| Crystal | Space group | System | Theory | Remark | Result |
|---|---|---|---|---|---|
| zinc blende SiGe | - | complex formed by P incorporated on the Si sublattice and B incorporated on the Ge sublattice (PSi–BGe), ordered alloy, lowest-energy configuration for each charge state | r2SCAN | not checked against measurements | principal value of the isotropic elastic dipole tensor, P, for q = 0 (positive = expansive) -12.2 eV |
| a-Al<sub>2</sub>O<sub>3</sub> slab with 7.2 surface OH per nm² | - | reaction [C2H5O]* + Ru(EtCp)2 → EtCp* + [C2H5O]Ru(EtCp) (Ru(EtCp)2 = bis(ethylcyclopentadienyl)ruthenium) at a full inhibitor layer of ethanol (bound by EtOH + OH* → C2H5O* + H2O; 5.4 per nm²), less one molecule per cell,, in-plane cell area 1.11 nm², pressure of the gas 10 Pa | transition-state theory on optB88-vdW//r2SCAN+rVV10 | not checked against measurements; a higher saddle may lie on the way; from a constrained structure, not a true saddle; one patch of a glass that a learned potential made; the products lie above the transition state; the slab has a lower form; with estimated vibrations | log10 of the site-normalised net rate (s⁻¹) at 150 °C, parallel reactions not considered -38.7; log10 of the site-normalised net rate (s⁻¹) at 250 °C, parallel reactions not considered -31.7; log10 of the site-normalised net rate (s⁻¹) at 350 °C, parallel reactions not considered -27.0 |
| dissociation of adsorbed CH<sub>2</sub>CH<sub>2</sub>OH into adsorbed CH<sub>2</sub>CHOH and H on Cu(111) | - | - | rev-vdW-DF2 | this method missed its lab check | barrier height from the adsorbed reactant to the transition state 0.90 eV |
| dissociative electron attachment to gas-phase ZrOBr2 yielding ZrBr2⁻ + O | - | - | PBE0-D3(BJ)//ωB97X-D3(BJ) | not checked against measurements; a ground state's spin is unsure | 0 K thermochemical threshold energy 6.05 eV |
| wurtzite AlN | P63mc | O on N's site next to a vacancy of Al, in its lowest form at each charge | HSE06 | not checked against measurements | formation energy change ΔE<sub>form</sub> at the VBM for defect charge -1 and a -1.5% hydrostatic change in cell volume 48 meV; formation energy change ΔE<sub>form</sub> at the VBM for defect charge -1 and a +1.5% hydrostatic change in cell volume -63 meV; change in defect formation energy at -2% biaxial strain in the (001) plane for charge state -1, with the Fermi level at the VBM 252 meV; change in defect formation energy at +2% biaxial strain in the (001) plane for charge state -1, with the Fermi level at the VBM -407 meV; formation enthalpy change of the defect in charge state -1 with uniaxial loading along [100] to -1% strain, preferred orientation, Fermi energy at the valence-band edge 27 meV; formation enthalpy change of the defect in charge state -1 with uniaxial loading along [100] to +1% strain, preferred orientation, Fermi energy at the valence-band edge -86 meV |
| gas-phase reaction Hf(CH3)2Cp2 + HOSiH2OSiH2OH → Hf(OSiH2OSiH2OH)(CH3)Cp2 + CH4 | - | second reactant: a molecular model of a pair of neighbouring silanols; surface modeled: silica | transition-state theory with Eckart tunneling on PBE0-D3(BJ)//ωB97X-D3(BJ) | not checked against measurements; a proton relay through the neighboring OH wasn't searched, and can be far lower | log₁₀ of the second-order rate constant (cm³ molecule⁻¹ s⁻¹) in the infinite-pressure limit at 100 °C -17.6; log₁₀ of the second-order rate constant (cm³ molecule⁻¹ s⁻¹) in the infinite-pressure limit at 200 °C -17.7; log₁₀ of the second-order rate constant (cm³ molecule⁻¹ s⁻¹) in the infinite-pressure limit at 300 °C -17.7; log₁₀ of the second-order rate constant (cm³ molecule⁻¹ s⁻¹) in the infinite-pressure limit at 400 °C -17.7 |
| amorphous 10:1:1 indium-gallium-zinc oxide | - | In atom (bonded to 5 O at 2.01 to 2.23 Å), pristine, quenched model 2 | r2SCAN with semicore states | such values missed their lab check, which had only other elements; a learned potential made the glass | ¹¹⁵In NQCC (C_Q) 384 MHz |
| reaction NH<sub>3</sub>* + O* → NH<sub>2</sub>* + OH* on Si-terminated TaSi<sub>2</sub>(10-12) | - | - | optB88-vdW//rev-vdW-DF2 | not checked against measurements; the surface itself rearranges | energy change of the surface reaction, each species adsorbed on its own 0.13 eV |
| 5-layer stack of WS2 in AbA CaC BcB CaC AbA stacking | - | anion positions in capital letters, lowest atomic plane first | optB86b-vdW | not checked against measurements | V_2 − V_1 (mean electrostatic potential at each layer's atoms, layers numbered from the bottom) 64.2 mV; V_3 − V_2 (mean electrostatic potential at each layer's atoms, layers numbered from the bottom) 57.2 mV; V_4 − V_3 (mean electrostatic potential at each layer's atoms, layers numbered from the bottom) -57.2 mV; V_5 − V_4 (mean electrostatic potential at each layer's atoms, layers numbered from the bottom) -64.2 mV |
| Sc-doped, O-deficient tetragonal HfO<sub>2</sub> (P42/nmc) with Sc on 6.25% of cation sites and compensating vacancies on 1.56% of O sites | - | in-plane lattice fixed to the polar phase's (111) plane at 0% biaxial strain, most stable orientation of this phase, one Hf<sub>30</sub>Sc<sub>2</sub>O<sub>63</sub> special quasirandom structure | r2SCAN+rVV10 | the tetragonal cell is distorted, and is tetragonal only on average | average volume per cation 33.25 Å³; average in-plane normal stress, (σ<sub>1</sub> + σ<sub>2</sub>)/2, tension positive 1.8 GPa |
| fluorine adatom on a single layer of GaTe in vacuum, with no substrate | - | - | dielectric-dependent range-separated hybrid r2SCAN | - | maximum stable defect charge q<sub>max</sub> 1 e; lowest stable charge state -1 e |
| one Na atom on suspended graphene with a C mono-vacancy under 6% tensile biaxial strain | - | - | HSE06+rVV10 on r2SCAN+rVV10 geometries | the same calculation in r2SCAN+rVV10 missed its lab check | binding energy at the global-minimum site with respect to the free atom, positive if bound 2.62 eV; ΔE at the most stable site, relative to an adatom on the defect-free sheet -1.26 eV |
| β-Si<sub>3</sub>N<sub>4</sub> | - | Cd incorporated on the Si sublattice (CdSi), lowest-energy configuration for each charge state | HSE06 | not checked against measurements | relaxation volume in charge state -2 with the Fermi level at the valence band maximum 16.1 Å³; relaxation volume (charge state -2, electron reservoir at the CBM) 11.6 Å³; ∂E^f/∂ε<sub>biax</sub>, (001) plane, tensile ε > 0, q = -2, E<sub>F</sub> = VBM -362 meV/%; minimum ∂E<sub>form</sub>/∂ε over orientations, uniaxial tension along [100] with lateral relaxation, charge state -2, Fermi level at E<sub>v</sub> -150 meV/%; maximum strain derivative of the defect formation energy over orientations, uniaxial tension along [100], charge state -2, Fermi level at the VBM -45 meV/% |
| MnCl2(10-14) | - | reaction Mn* + CO(g) → Mn(CO)* at a top Mn atom (originally bonded to 5 Cl), 1.58 nm² cell | RPBE//r2SCAN+rVV10 | not checked against measurements | ligand-uptake reaction energy -0.09 eV |
| single interstitial Al atom in a-TaB<sub>2</sub> | - | initially placed in the largest voids and relaxed, averaged over sites | RPBE on r2SCAN geometries | the same calculation in r2SCAN missed its lab check; a learned potential made the glass; other atoms move most in some hops; the glass settled further at some sites; single hops understate the barrier to diffusion | lowest barrier for a single hop 1.94 eV; transition-state solution energy for the easiest hop, relative to bulk aluminum 2.45 eV |
| Si | Fd-3m, #227 | ordered substitutional alloy with Se occupying 1/16 of the Si sites, charge-neutral Si<sub>15</sub>Se cell with F-43m symmetry, sheared on the (111) plane in the [11-2] direction, remaining stresses relaxed to zero | RPBE | - | τ<sub>true</sub>(γ = 42%) 5.06 GPa |
| a-GaZnO (Ga:Zn = 1:1) | - | H atom (neighbours Ga at 1.70 Å (which has 3 O), Ga at 1.75 Å (2 O); nearest O at 2.72 and 2.80 Å) at an O vacancy holding one H (charge 0; as H on metal; the missing O was bonded to 2 Ga and 1 Zn; nearest metals Ga at 1.6 Å, Ga at 1.9 Å, Zn at 2.5 Å, Zn at 3.0 Å and Zn at 3.3 Å) | HSE06 on r2SCAN geometries | a learned potential made the glass; this form is never the stable one in HSE06 | s contribution to the local spin moment in the PAW sphere 0.029 electrons |
| N_O defect in a-In-Ga-Zn-O with a cation ratio of In:Ga:Zn = 3:1:2 | - | O site, first-shell In at 2.08, 2.16, 2.20 and 2.28 Å in the undefected cell | DD-PBE0 | a learned potential made the glass; not checked against measurements, and a related check on crystals missed; a single hole may be bound too weakly; one site in one model | (+1/0) level's depth below the conduction band minimum 1.47 eV; (0/-1) level's depth below the conduction band minimum 1.45 eV; (+1/0) level relative to the valence band maximum 1.63 eV; (0/-1) level relative to the valence band maximum 1.65 eV |
| reaction Rh(acac)(cod)* → Rh(CH3C(O)CHC(CH2)O)(cod)* + H* on Rh(111) precovered with 2.5 CH3 per nm² | - | 1.57 nm² cell, acac: acetylacetonate, cod: 1,5-cyclooctadiene | rev-vdW-DF2 | this method missed its lab check on clean surfaces' barriers; the search may have missed a lower arrangement of the layer | coverage-induced shift of the transition-state energy from its clean-surface value, both relative to the gas phase 0.22 eV |
| Si-terminated hexagonal MoSi<sub>2</sub>(10-11) surface with a layer of adsorbed O atoms | - | A = 1.07 nm² | rev-vdW-DF2 | the surface itself rearranges | work function at a coverage of 11.2 per nm² 5.92 eV; average net Bader charge on each adsorbate at 11.2 nm^-2 -1.55 e; work function at a coverage of 13.1 per nm² 5.91 eV; average net Bader charge on each adsorbate at 13.1 nm^-2 -1.55 e; work function at a coverage of 15.0 per nm² 5.76 eV; average net Bader charge on each adsorbate at 15.0 nm^-2 -1.54 e |
| first transition state in the aqueous oxidation of the Si-H bond of SiH2(GeH3)-H (a cluster model of SiGe) by H2O2 | - | 3 further explicit waters, etchant at 1 mol/L, multistep oxidation; at this point: Si-O forms and 2 H transfers | B3LYP-D4/C-PCM | - | Si–H distance to the leaving group 1.542 Å; modulus of the imaginary frequency ω<sub>i</sub> 309 1/cm; Si···O distance for the bond being formed 2.068 Å; angle between the forming bond and the leaving-group bond 177 ° |
| TiN | Fm-3m | randomly placed N vacancies, 5.8 per 100 lattice sites, or 12% of the N sites | r2SCAN on PBEsol geometries | - | N(E<sub>F</sub>) 0.41 states/(eV atom) |
| gaseous CrOBr⁺ | - | triplet, cation of: bromooxochromium | B2GP-PLYP-D3(BJ)//ωB97X-D3(BJ) | the singlet is spin-contaminated, so the true gap is probably about twice this; a ground state's spin is unsure; spin-contaminated | relative electronic energy of the singlet (triplet = 0) -0.43 eV |
| In<sub>3</sub>AlAs<sub>4</sub> | P-43m, #215 | Na incorporated on the In sublattice (NaIn), alloy with an ordered atomic arrangement | HSE06 | - | nearest-neighbour distance d<sub>NN</sub> of Na (neighbour: As), charge 0 2.75 Å; sodium displacement from the lattice site in the 0 charge state 0.37 Å; nearest-neighbour distance d<sub>NN</sub> of Na (neighbour: As), charge -1 2.71 Å; sodium displacement from the lattice site in the -1 charge state 0.34 Å |
| the reaction HCN* → CN* + H* on Ru(10-11) | - | - | harmonic transition-state theory on rev-vdW-DF2 | this method missed its lab check on barriers | log10 of the rate constant of the forward reaction in s⁻¹ at 200 °C 8.9; log10 of the rate constant of the forward reaction in s⁻¹ at 300 °C 9.7; log10 of the rate constant of the forward reaction in s⁻¹ at 400 °C 10.2; log10 of the reverse rate constant in s⁻¹ at 300 °C, per site at unit coverages 5.6; log10 of the reactive sticking coefficient at 300 °C 0.0 |
| wurtzite Al0.67Sc0.33N with Be on 12.5% of the cation sites and compensating vacancies on 4.17% of the N sites | - | stress-free, one quasi-random Al26Sc16Be6N46 cell | r2SCAN+rVV10 | this method missed its lab check | electromechanical coupling coefficient k_t² 24.5 % |
| gas-phase reaction Hf(allyl)(NMe2)3 → Hf(NMe2)3 + allyl | - | - | a collision-limit estimate on CCSD(T)//PBE0-D3(BJ) | not checked against measurements; the program warned about an electronic state | log10(k∞,max/s⁻¹) at 200 °C -12.4; log10(k∞,max/s⁻¹) at 300 °C -6.8; log10(k∞,max/s⁻¹) at 400 °C -3.0 |
| clean GaN(10-10) slab | - | Cl atom (in ClMoO2; bonded to Mo, and to Ga of the surface) of the adsorbed product of the step MoO2Cl2 → MoO2Cl* + Cl*, at a coverage of 1.01/nm² | r2SCAN on r2SCAN+rVV10 geometries | the product may have lower forms | net Bader charge of the chlorine atom in the ground state -0.57 e; Cl Bader charge (core-hole state, incl. hole charge) 0.06 e; adsorbate Bader electron gain in the core-hole state (overstates charge transfer) 0.35 |
| a-HfO<sub>2</sub> slab with 6.7 surface OH per nm² | - | reaction O-[C3H9Si]* + MoCl5 → O-MoCl4* + [C3H9Si]Cl at a full inhibitor layer of (dimethylamino)trimethylsilane (bound by SiMe3(NMe2) + H* → SiC3H9* + C2H7N; 2.5 per nm²), in-plane cell area 1.19 nm², pressure of the gas 10 Pa | transition-state theory on r2SCAN+rVV10 | not checked against measurements; an unconfirmed saddle; one patch of a glass that a learned potential made; other bonds change too; with estimated vibrations | log10 of the attempt frequency for reaction from the adsorbed state in s⁻¹ at 400 °C 10.7; log10(k/s⁻¹) from the adsorbed state at 400 °C 0.0 |
| cubic InAs | F-43m, #216 | Si interstitial (Si<sub>i</sub>), atoms exchanged with reservoirs of the pure elements | HSE06 | a lower state may be missing; not checked against measurements | formation energy (E<sub>F</sub> = E<sub>g</sub>/2) 2.24 eV; q minimizing the formation energy E<sub>f</sub>(q) at E<sub>F</sub> = E<sub>g</sub>/2 above the VBM 2 e; formation energy (charge +2, Fermi level at VBM) 1.82 eV |
| Mg/Hf co-substituted wurtzite GaN with cation-site fractions of 16.7% Mg and 16.7% Hf | - | no applied stress, one SQS realization with cell contents Ga<sub>32</sub>Mg<sub>8</sub>Hf<sub>8</sub>N<sub>48</sub>, uniformly poled (one domain) | r2SCAN+rVV10 | this method missed its lab check | piezoelectric coefficient d<sub>33</sub> 10.1 pm/V; piezoelectric coefficient d<sub>31</sub> -3.9 pm/V; piezoelectric coefficient d<sub>15</sub> -3.5 pm/V; effective piezoelectric coefficient d33,f of a clamped film along c 6.58 pm/V |
| Mo(110)-supported Rh5 cluster | - | most stable flat-lying geometry | r2SCAN+rVV10 | - | d<sub>min</sub>(Rh-Rh) in the cluster 2.77 Å; nearest-neighbour distance to surface Mo 2.42 Å; q<sub>B</sub>(cluster) -3.01 e; m<sub>s</sub> of the cluster (Hirshfeld, net) 0.0 μ_B; adhesion energy relative to the free cluster frozen in its supported geometry (positive = bound) 24.85 eV |